Within r2SCAN+U, PuUNa2Br8 [P2/m, #10] is found to have a cell volume per atom of 34.7 Å³/atom. RuYH4 [P21/c, #14] was studied in r2SCAN, where its cell volume per atom equals 8.9 Å³/atom. Within r2SCAN, PuULa2N4 [P2/m, #10] is found to have a cell volume per atom of 16.4 Å³/atom. Ir7Mg [Fm-3m, #225] was studied in r2SCAN, where its cell volume per atom equals 14.2 Å³/atom.